Computed values

Calculations on tetragonal Ti2HfN3 [I4/mmm, no. 139] with LDA yield an electronic density of states near the Fermi level (within about 0.4 eV) of 0.369 states/eV per atom.
Calculations on the (11-20) surface of Pb2STe [R-3m] (8.9 Å film) with LDA yield an ionization potential (IP) of 4.76 eV.